Formula; Symmetry; Case; Method; Remark; Result
β-gallia; -; aluminum–iron defect pair (Al_Ga–Fe_Ga), charge +1, spin 2, on the Ga site with 6 O at a mean 2.00 Å and the Ga site with 6 O at a mean 2.00 Å, about C1 symmetry, nucleus: Fe with 6 O at 1.86 to 2.18 Å, part of the defect and with the most spin; HSE06; "transition-metal guests' couplings missed their lab check; the ground state is unsure; the orbital term is left out, and may be large"; "A_iso(⁵⁷Fe) -16.5 MHz; anisotropic ⁵⁷Fe hyperfine coupling constant b (A∥ = a + 2b) 3.42 MHz"
amorphous indium gallium oxide with an atomic In:Ga ratio of 3:1; -; "O atom (bonded to 3 In and 1 Ga; 3.54 Å from the defect) at interstitial H (charge +1; as a hydroxyl; nearest metals In at 2.4 Å, In at 2.6 Å, In at 2.6 Å, In at 2.8 Å and In at 2.9 Å)"; LAK on r2SCAN geometries; "such values missed their lab check; a learned potential made the glass"; electric quadrupole coupling constant C_Q of the O-17 nucleus -0.97 MHz
alpha-aluminium oxide; R-3c, #167; carbon–zinc defect pair (C_Al–Zn_Al), ground-state configuration in each charge state; r2SCAN; "the supercell may bias an open shell's anisotropy; not checked against measurements"; "rate of change of the formation energy with equibiaxial tensile strain in (001), charge -1, Fermi level at the top of the valence band -92 meV/%; strain derivative of the defect formation energy for uniaxial stress along [100] (tensile strain positive), charge state -1, EF at the VBM, minimum over defect orientations -40 meV/%; maximum strain derivative of the defect formation energy over orientations, uniaxial tension along [100], charge state -1, Fermi level at the VBM -18 meV/%"
tetragonal ordered Mg0.5Zn0.5Se; P-4m2, #115; substitutional scandium impurity at the zinc site, ordered alloy; r2SCAN+rVV10 with HSE06 band edges + a polaron self-interaction correction; "such peaks were too low in GaN; this method missed its lab check on levels"; PL peak position for radiative hole capture by the 0 charge state 2.04 eV
polar orthorhombic (Pca21) HfO2 with Sr on 3.12% of the cation sites and W on 3.12% of the cation sites; -; stress-free, one quasi-random Hf30SrWO64 cell, uniform polarization reversal with the polar and spacer layers swapping roles; PBEsol; "the same calculation in r2SCAN+rVV10 missed its lab check; another path to the same state is lower; real films switch at far lower fields"; "intrinsic coercive field for forward switching, from the steepest slope of the energy path 11.9 MV/cm; intrinsic switching field from the maximum slope of the energy path, backward 12.2 MV/cm"
zinc-blende ZnS; -; chlorine–vacancy defect pair (Cl_S–V_Zn), charge -1, atom: Cl with 3 Zn at 2.44 Å, part of the defect; HSE06 ΔSCF on r2SCAN geometries; such values missed their lab check, which had only other elements; Cl 2p BE shift referenced to the chlorine-on-sulfur defect with charge +1 -1.07 eV
SiC; P63mc; Ti on Si's site at the threading edge (a-type) dislocation, 4H polytype, Burgers vector 1/3⟨11-20⟩, line along [0001], glide plane (1-100), lowest core structure found, one defect per 10.1 Å of line; HSE06 on r2SCAN geometries; not checked against measurements; "lowest-formation-energy charge state in the dislocation core, EF at midgap 0.00 e; ground-state charge of the defect in bulk material away from the dislocation, EF at the middle of the band gap 0.00 e; core-site defect level (0/-1) above bulk Ev 1.74 eV; ε(0/-1) − E_VBM in the bulk 2.99 eV"
interstitial Ga near the a-Al2O3/a-InGaZn4O7 interface; -; 4.7 Å into the amorphous Al2O3 from interface 1, bonded to 5 O at charge +3, bonded to 1 Al + 2 O at charge +1; HSE06; one site in one model; "net spin magnetic moment in charge state +3 0.00 μB; nearest-neighbour distance of the Ga atom (Ga–O), q = +3 1.902 angstrom; IAO charge on the gallium atom (q = +3) 1.16 e"
beta-trisilicon tetranitride; P6_3/m, #176; magnesium–titanium defect pair (Mg_Si–Ti_Si), μ_tot(q = 0) = 0 μB, μ_tot(q = -1) = 1 μB, q = -1 in a metastable atomic configuration; HSE06; -; "ΔQ (0/-1) 3.46 amu^½ Å; maximum displacement of any atom between the q = 0 and q = -1 geometries 0.62 angstrom"
wurtzite GaN; P63mc; Si on Ga's site next to interstitial H, net spin 1 μB at charge +1 and 0 μB at charge 0; DD-r2SCAN; "one charge is never the lowest (negative U); the pair isn't bound at some charges"; "ΔQ (+1/0) 1.92 amu^½ Å; maximum displacement of any atom between the q = +1 and q = 0 geometries 0.28 angstrom"
clean AlN(10-10) slab; -; "surface N atom (bonded to N and 4 Al; 0.9 Å below the adsorbate-free surface's top heavy atom) beside reacted F2 (split into 2 × F (on Al)), surface coverage 1.08 nm⁻²"; r2SCAN ΔSCF on r2SCAN+rVV10 geometries; "its lab check passed, but had no case like this; other products may be lower"; "N 1s binding energy (referenced to the vacuum level of the adsorbate-free surface, calibrated to one measured line) 401.99 eV; N 1s CLS relative to the substrate component 0.88 eV; N 1s core-level shift excluding final-state screening, relative to the same line of the substrate 0.80 eV; final-state relaxation term in BE(N 1s) − BE(substrate N 1s) 0.08 eV"
amorphous 1:1:4 indium-gallium-zinc oxide; -; O atom (bonded to 1 In and 3 Zn at 1.87 to 2.24 Å), pristine, quenched model 5; r2SCAN with semicore states; "such values missed their lab check; a learned potential made the glass; the sign means little, as η is near 1"; electric quadrupole coupling constant C_Q of the O-17 nucleus 1.97 MHz
amorphous HfO2 on amorphous Al2O3; -; "O atom (bonded to 2 Hf at 1.93 to 1.96 Å with an angle of 151°; 4.8 Å from the defect's centre; 4.7 Å into the amorphous HfO2 from the interface) at an O vacancy (charge 0; 0.5 Å into the amorphous HfO2 from the interface) in a stack"; r2SCAN ΔSCF on HSE06 geometries; "atoms' shifts narrowly missed their lab check; one small model of the interface"; XPS binding-energy shift of O 1s from the same atom's defect-free value 0.16 eV
C_O point defect close to the interface of amorphous Al2O3 on amorphous InGa3Zn2O8; -; 1.0 Å from interface 1 on the amorphous InGa3Zn2O8 side; HISS; "one site in one model; shallow levels aren't counted; includes a wider rearrangement of the stack"; "stable charge state at the VBM of amorphous InGa3Zn2O8 6 e; stable charge state with the Fermi level at the conduction band minimum of a-InGa3Zn2O8 0.00 e"
SiO2 on GaN(1-100); -; "O atom (bonded to 1 Si at 1.60 Å and 1 Ga at 1.84 Å with an angle of 124°; 3.5 Å from the defect's centre; 0.7 Å into the amorphous SiO2 from the interface) at an N vacancy with added 2 H (charge 0; spin moment 1 μB; 0.3 Å into the amorphous SiO2 from the interface) in a stack"; HSE06; "one small model of the interface; atoms move off their sites; a lower structure may be missing"; ground-state IAO charge of O -0.87 e
zircon-type ZrSiO4; -; nitrogen–nitrogen defect pair (N_O–N_O), charge 0, atom: N with 1 N at 1.52 Å, 1 Si at 1.70 Å and 1 Zr at 2.07 Å, part of the defect; HSE06 ΔSCF on r2SCAN geometries; such values missed their lab check; N 1s BE shift referenced to the nitrogen-on-oxygen defect with charge -1 2.47 eV
oxygen vacancy with F added, close to the interface between Al2O3 and As-terminated In0.5Ga0.5As(001); -; 2.8 Å into amorphous Al2O3 from interface 1, the upper As-terminated In0.5Ga0.5As(001) face against Al2O3; r2SCAN; "one site in one model; not checked against measurements"; "E_pass (vs. F2 molecules, EF at In0.5Ga0.5As midgap, exothermic if negative) -5.40 eV; passivation energy E_pass (HF in, 1/2 H2 out, negative = exothermic) at midgap Fermi level of In0.5Ga0.5As -2.59 eV"
the reaction Ti(N(CH3)2)3(Cp)* → Ti(CH3NCH2)(N(CH3)2)2(Cp)* + H* on Si-terminated TiSi(210) (axes b < c < a); -; -; optB88-vdW//rev-vdW-DF2; this method puts whole depositions too far uphill; energy of reaction with all species adsorbed separately 0.14 eV
pristine Mo(110); -; "C atom (bonded to 3 H and C; one of 2 alike) of intact adsorbed SiH3(NEt2), surface coverage 0.89 nm⁻²"; r2SCAN on r2SCAN+rVV10 geometries; "at best metastable, as a reacted form is lower; the hole is probably overscreened in this small cell; a charge-transfer final state, so the main line may lie higher"; "C Bader charge (core-hole state, incl. hole charge) -1.10 e; screening electrons gained by the adsorbate with the core hole (Bader count, which overstates charge transfer) 0.51"
surface reaction SiH2I2* → SiHI2* + H* on the silicon-terminated (111) face of C54-phase TiSi2 at an initial N(CH3)2 coverage of 3.7 per nm²; -; slab cell with a surface area of 1.36 nm²; rev-vdW-DF2; this method missed its lab check on clean surfaces' barriers; transition-state energy relative to the gas-phase reactant 0.57 eV
amorphous SiO2 with 4.1 OH groups/nm²; -; "C atom (in a molecule with no bond to the surface; bonded to H and 2 C; one of 5 alike) of intact adsorbed aniline, surface coverage 0.69 nm⁻²"; HSE06 ΔSCF on r2SCAN+rVV10 geometries; "not checked against measurements; one small patch, and a learned potential made the glass; the surface is metastable, as it has a lower form"; C 1s XPS chemical shift vs. C bonded to H and 2 C in gaseous aniline, mean of 5 such atoms 0.06 eV
amorphous 1:3:6 indium-gallium-zinc oxide; -; "O atom (bonded to 1 Ga and 3 Zn; 3.34 Å from the defect) at an O vacancy (charge +2; the missing O was bonded to 1 Ga and 3 Zn; nearest metals Ga at 2.0 Å, Zn at 2.1 Å, Zn at 2.7 Å, Zn at 2.8 Å and Ga at 3.4 Å)"; HSE06 on r2SCAN geometries; "such values missed their lab check; a learned potential made the glass"; electric quadrupole coupling constant C_Q of the O-17 nucleus 2.46 MHz
bare Cu(100); -; recoil ejection of Cu from the surface, kick 25° from the outward normal at a random open azimuth to the Cu atom, which has 8 Cu-Cu bonds to the surface and is outermost, 1.01 nm² cell at 0 K, one trajectory after a recoil of 6.872 eV; r2SCAN molecular dynamics; may be off, as the trajectory didn't conserve energy well; "ΔE_pot(t = 12.98 fs) 0.54 eV; ΔE_pot(t = 25.57 fs) 1.28 eV; ΔE_pot(t = 38.93 fs) 1.91 eV; ΔE_pot(t = 55.57 fs) 2.59 eV; ΔE_pot(t = 73.52 fs) 3.21 eV; ΔE_pot(t = 92.99 fs) 3.73 eV"
C on Si's site with added H near the interface of Si3N4 on Si(001); -; 3.8 Å into the Si from interface 1; r2SCAN; "one site in one model; one charge is only metastable; the same calculation in HSE06 missed its lab check"; "(+1/0) charge transition level above the Si VBM 0.93 eV; (+1/-1) charge transition level above the Si VBM 0.92 eV; (0/-1) charge transition level above the Si VBM 0.91 eV"